Simulation summary

Formula & System & Functional & Remark & ¹⁷O quadrupole coupling constant (C_Q) [MHz] \\
\hline
InGaZnO$_{4}$ (amorphous, quench rate = 3 K/ps) & O atom (bonded to 2 In, 1 Ga and 1 Zn; 3.87 Å from the defect) at an O vacancy holding one H (charge -1; as H on metal; the missing O was bonded to 1 In, 1 Ga and 2 Zn; nearest metals Zn at 1.6 Å, Zn at 1.9 Å, Ga at 2.2 Å, In at 2.6 Å and Ga at 3.0 Å) & LAK on r2SCAN geometries & such values missed their lab check; a learned potential made the glass; metals trap two of the electrons, and in HSE06 such forms are almost never as stable as charge +1 & -2.36 \\